According to HSE06 on r2SCAN geometries, a Ga atom (bonded to 4 O; 2.86 Å from the defect) at interstitial H (charge +1; as a hydroxyl; nearest metals Ga at 2.5 Å, Ga at 2.6 Å, In at 2.6 Å, Ga at 2.9 Å and Zn at 3.1 Å) in amorphous InGaZnO₄ (remark: such values missed their lab check; a learned potential made the glass) has a C_Q (e²qQ/h) of ⁷¹Ga of -11.3 MHz.
According to LAK on r2SCAN geometries, a Ga atom (bonded to 4 O; 3.56 Å from the defect) (the higher in coupling of 2 such) at an O vacancy holding one H (charge -1; as H on metal; the missing O was bonded to 3 Ga; nearest metals Ga at 1.6 Å, Ga at 1.8 Å, Ga at 2.1 Å, Ga at 3.4 Å and Ga at 3.6 Å) in amorphous phase of In-Ga-Zn-O with 1:3:2 cation stoichiometry (remark: such values missed their lab check; a learned potential made the glass; metals trap two of the electrons, and in HSE06 such forms are almost never as stable as charge +1) has a C_Q (e²qQ/h) of ⁷¹Ga of 15.3 MHz.
At the r²SCAN level, a Ga atom (bonded to 4 O; 3.15 Å from the defect) at an O vacancy holding two H (charge +2; as one H on metal and a hydroxyl; the missing O was bonded to 3 In; nearest metals In at 2.1 Å, In at 2.5 Å, Zn at 2.8 Å, In at 2.9 Å and Zn at 3.4 Å) in amorphous phase of In-Ga-Zn-O with 4:2:3 cation stoichiometry (remark: such values missed their lab check; a learned potential made the glass) shows a C_Q (e²qQ/h) of ⁷¹Ga of -13.8 MHz and a η_Q of 0.47.
According to LAK on r2SCAN geometries, a Ga atom (bonded to 4 O at 1.83 to 1.89 Å) in amorphous phase of In-Ga-Zn-O with 1:2:1 cation stoichiometry (defect-free quenched configuration #3) (remark: such values missed their lab check; a learned potential made the glass) has a C_Q (e²qQ/h) of ⁷¹Ga of 18.8 MHz.
According to LAK on r2SCAN geometries, a Ga atom (bonded to 5 O at 1.87 to 2.14 Å) in amorphous In-Ga-Zn oxide (In:Ga:Zn = 2:2:1) (defect-free, quenched sample 6) (remark: such values missed their lab check; a learned potential made the glass) has a C_Q (e²qQ/h) of ⁷¹Ga of -11.2 MHz.
At the LAK on r2SCAN geometries level, a Ga atom (bonded to 4 O; 3.01 Å from the defect) at interstitial H (charge -1; as H on metal; nearest metals Ga at 1.5 Å, Ga at 3.0 Å, In at 3.0 Å, Ga at 3.1 Å and Ga at 3.2 Å) in amorphous In-Ga oxide (In:Ga = 3:1) (remark: such values missed their lab check; a learned potential made the glass; usually not the lowest form at this charge) shows a C_Q (e²qQ/h) of ⁷¹Ga of 23.1 MHz.
According to HSE06 on r2SCAN geometries, a Ga atom (bonded to 4 O; 3.19 Å from the defect) at interstitial H (charge -1; as H on metal; nearest metals Ga at 1.6 Å, Ga at 2.1 Å, Zn at 2.9 Å, Ga at 3.2 Å and Ga at 3.2 Å) in amorphous phase of In-Ga-Zn-O with 2:1:2 cation stoichiometry (remark: such values missed their lab check; a learned potential made the glass; usually not the lowest form at this charge; the sign means little, as η is near 1) has a C_Q (e²qQ/h) of ⁷¹Ga of 10.0 MHz.
At the HSE06 on r2SCAN geometries level, a Ga atom (bonded to 4 O at 1.81 to 1.86 Å) in amorphous phase of In-Ga-Zn-O with 3:2:1 cation stoichiometry (defect-free quenched configuration #1) (remark: such values missed their lab check; a learned potential made the glass) shows a C_Q (e²qQ/h) of ⁷¹Ga of 12.0 MHz.
According to HSE06 on r2SCAN geometries, a Ga atom (bonded to 4 O; 3.84 Å from the defect) at an O vacancy holding one H (charge +1; as H on metal; the missing O was bonded to 3 In and 1 Zn; nearest metals In at 2.0 Å, In at 2.2 Å, Zn at 2.3 Å, In at 2.4 Å and Zn at 3.2 Å) in amorphous phase of In-Ga-Zn-O with 4:1:1 cation stoichiometry (remark: such values missed their lab check; a learned potential made the glass) has a C_Q (e²qQ/h) of ⁷¹Ga of -25.1 MHz.
According to r²SCAN, a Ga atom (bonded to 6 O at 1.87 to 2.33 Å) in amorphous In-Ga-O with In:Ga = 1:1 (defect-free quenched configuration #4) (remark: such values missed their lab check; a learned potential made the glass; the sign means little, as η is near 1) has a C_Q (e²qQ/h) of ⁷¹Ga of 15.3 MHz and a η_Q of 0.91.
According to LAK on r2SCAN geometries, a Ga atom (bonded to 4 O at 1.81 to 1.87 Å) in amorphous In-Ga oxide (In:Ga = 1:2) (defect-free, quenched sample 2) (remark: such values missed their lab check; a learned potential made the glass) has a C_Q (e²qQ/h) of ⁷¹Ga of 16.4 MHz.
According to r²SCAN, a Ga atom (bonded to 4 O at 1.81 to 1.92 Å) in amorphous Ga₂O₃ (defect-free quenched configuration #3) (remark: such values missed their lab check; a learned potential made the glass) has a C_Q (e²qQ/h) of ⁷¹Ga of -19.7 MHz and a η_Q of 0.82.
According to r²SCAN, a Ga atom (bonded to 4 O; to 5 O without the defect; 3.46 Å from the defect) at interstitial H (charge +1; as a hydroxyl; nearest metals Zn at 2.5 Å, In at 2.5 Å, Zn at 2.7 Å, In at 2.8 Å and Ga at 3.5 Å) in amorphous phase of In-Ga-Zn-O with 3:1:2 cation stoichiometry (remark: such values missed their lab check; a learned potential made the glass; includes a lasting rearrangement of the glass) has a C_Q (e²qQ/h) of ⁷¹Ga of -13.3 MHz and a η_Q of 0.23.
According to HSE06 on r2SCAN geometries, a Ga atom (bonded to 4 O at 1.83 to 1.87 Å) (the 3rd highest in coupling of 4 such) in amorphous phase of In-Ga-Zn-O with 1:4:1 cation stoichiometry (defect-free quenched configuration #1) (remark: such values missed their lab check; a learned potential made the glass) has a C_Q (e²qQ/h) of ⁷¹Ga of -11.6 MHz.
At the r²SCAN level, a Ga atom (bonded to 5 O; 2.82 Å from the defect) at interstitial H (charge -1; as H on metal; nearest metals Zn at 1.6 Å, Ga at 1.9 Å, Zn at 2.3 Å, Ga at 2.8 Å and Ga at 3.0 Å) in amorphous phase of In-Ga-Zn-O with 2:3:1 cation stoichiometry (remark: such values missed their lab check; a learned potential made the glass; usually not the lowest form at this charge) shows a C_Q (e²qQ/h) of ⁷¹Ga of 10.8 MHz and a η_Q of 0.42.
According to LAK on r2SCAN geometries, a Ga atom (bonded to 4 O; 2.86 Å from the defect) at an O vacancy (charge +2; the missing O was bonded to 1 In, 2 Ga and 1 Zn; nearest metals Zn at 2.3 Å, In at 2.6 Å, Ga at 2.8 Å, Ga at 2.9 Å and Ga at 3.1 Å) in amorphous phase of In-Ga-Zn-O with 1:3:6 cation stoichiometry (remark: such values missed their lab check; a learned potential made the glass) has a C_Q (e²qQ/h) of ⁷¹Ga of -20.0 MHz.
At the LAK on r2SCAN geometries level, a Ga atom (neighbours O at 1.89, 1.92, 1.99 and 2.08 Å; H at 1.58 Å; nearest metal Zn at 2.88 Å; 1.58 Å from the defect) at an O vacancy holding two H (charge 0; as two H on metals; the missing O was bonded to 2 Ga and 1 Zn; nearest metals Ga at 1.9 Å, Zn at 1.9 Å, Ga at 2.2 Å, Ga at 2.8 Å and In at 3.6 Å) in amorphous phase of In-Ga-Zn-O with 2:1:1 cation stoichiometry (remark: such values missed their lab check; a learned potential made the glass; includes a lasting rearrangement of the glass; the sign means little, as η is near 1) shows a C_Q (e²qQ/h) of ⁷¹Ga of -22.2 MHz and a η_Q of 0.98.
At the LAK on r2SCAN geometries level, a Ga atom (neighbours O at 1.79, 1.84 and 1.85 Å; H at 1.60 Å; nearest metal Ga at 2.83 Å; 1.6 Å from the defect) at interstitial H (charge -1; as H on metal; nearest metals Ga at 1.6 Å, Zn at 1.8 Å, Ga at 2.9 Å, Ga at 3.2 Å and Zn at 3.2 Å) in amorphous Ga-Zn-O with Ga:Zn = 2:1 (remark: such values missed their lab check; a learned potential made the glass; usually not the lowest form at this charge; includes a lasting rearrangement of the glass) shows a C_Q (e²qQ/h) of ⁷¹Ga of -9.6 MHz and a η_Q of 0.56.
At the LAK on r2SCAN geometries level, a Ga atom (bonded to 5 O; 3.51 Å from the defect) at an O vacancy holding one H (charge +1; as H on metal; the missing O was bonded to 3 Ga; nearest metals Ga at 1.8 Å, Ga at 2.2 Å, Ga at 2.4 Å, Ga at 3.3 Å and Ga at 3.5 Å) in amorphous Ga-Zn-O with Ga:Zn = 5:1 (remark: such values missed their lab check; a learned potential made the glass; the sign means little, as η is near 1) shows a C_Q (e²qQ/h) of ⁷¹Ga of -8.4 MHz.